{"formula": "Ru(0001) surface with a 1/4 ML p(2×2) oxygen adlayer in hcp hollow sites", "case": "surface Ru atom (bonded to H and 9 Ru, and to C of the adsorbate; 1.2 Å below the adsorbate-free surface's top heavy atom) beside reacted AlHMe2 (split into CH4Al (on O and Ru) and CH3 (on Ru)), coverage 0.99 × 10¹⁴ cm⁻²", "xc": "RPBE ΔSCF on r2SCAN+rVV10 geometries", "remark": "its lab check passed, but had no case like this; other products may be lower", "core-level Ru 3d5/2 binding energy (from the Fermi level, calibrated to one measured line) [eV]": 279.66, "core-level Ru 3d5/2 binding-energy shift (relative to the substrate's own line) [eV]": -0.34}